DFT results

| Formula | Case | Functional | Root-mean-square displacement of Al along one axis at 298 K by r2SCAN [Å] |
|---|---|---|---|
| Zr$_2$AlN MAX phase | element: Al | r²SCAN, harmonic | 0.099 |